Computed values

K2LiS4Sb (space group I-42m) by r2SCAN+rVV10 → convex hull distance ΔE_hull 8 meV/atom, energy of cohesion 3.37 eV atom⁻¹, density 2.85 g/cm^3, ΔH_f (incl. SOC) -1.044 eV atom⁻¹
Mg2Ga7 (space group P-31m) by DFT (r2SCAN) → electric field gradient V_zz at Mg -1.03 ×10²¹ V/m², η_Q(Mg) 0.00, absolute value of eQV_zz/h at the magnesium nucleus 4.98 MHz, frequency of the uppermost Mg NQR line 1.49 MHz